First-principles data

Sn₆Ge₇C₃ in Pm
functional: DFT (PBEsol)
volume per atom: 23.9 Å³ per atom

MgLuPd₄In₂ in R-3m, uniaxial strain ε = -0.75% along [0001]
functional: DFT (PBEsol)
volume per atom: 17.2 Å³ per atom

Rh₅Sn₃ in Cmmm, ε_biax = -2.4% in the (001) plane
functional: r2SCAN meta-GGA
volume per atom: 15.6 Å³ per atom

LiIrSi₂O₆ in R3
functional: Hartree-Fock
volume per atom: 8.5 Å³ per atom

TiV₂Mo in Fm-3m
functional: DFT-LDA
volume per atom: 13.8 Å³ per atom

Li₂SnGeS₄ in Cm
functional: PET-OMat-S (machine-learned potential)
volume per atom: 22.0 Å³ per atom

ZnHgSeTe in P3m1
functional: BEEF-vdW
volume per atom: 30.9 Å³ per atom

lanthanum monobismuthide in Pm-3m
functional: r2SCAN meta-GGA
volume per atom: 33.2 Å³ per atom

Na₂CuPS₄ in I-42m
functional: DFT (PBEsol)
volume per atom: 21.4 Å³ per atom

Ba₂PVN₄ in P4mm
functional: DFT (PBEsol)
volume per atom: 14.7 Å³ per atom

InGa₅BP₇ in R3m
functional: GFN1-xTB (tight binding)
volume per atom: 21.4 Å³ per atom

TiTa₂Mo in P4/mmm
functional: DFT (PBEsol)
volume per atom: 16.7 Å³ per atom

Na₃Zn in Fm-3m
functional: r2SCAN meta-GGA
volume per atom: 27.4 Å³ per atom

ZrS₂I₂ in P-1
functional: SevenNet-0+D3(BJ) (machine-learned potential)
volume per atom: 28.8 Å³ per atom

C₅F₂BrI₂N in P2₁/c
functional: HSE06+D3(BJ)
volume per atom: 20.0 Å³ per atom

Ta₇Li₆ in R-3m
functional: r2SCAN meta-GGA
volume per atom: 16.1 Å³ per atom

BAl₂N₂As in P3m1
functional: r2SCAN-L
volume per atom: 11.7 Å³ per atom

CuV₃O₈ in C2/m, ε_biax = -0.5% in the (010) plane
functional: r2SCAN meta-GGA
volume per atom: 12.0 Å³ per atom

RbCuF₆ in R-3m
functional: r2SCAN meta-GGA
volume per atom: 14.9 Å³ per atom

KBiSTe in R3m
functional: DFT-LDA
volume per atom: 30.1 Å³ per atom

ZrHfSi in I4/mmm
functional: TM
volume per atom: 18.9 Å³ per atom

K₄Sn₄As₂SbP in Cm
functional: r2SCAN meta-GGA
volume per atom: 32.4 Å³ per atom

Na₂Hg₂GeSn in P-6m2
functional: DFT (PBEsol)
volume per atom: 23.2 Å³ per atom

SrAuO₂ in R-3m
functional: r2SCAN-L
volume per atom: 20.1 Å³ per atom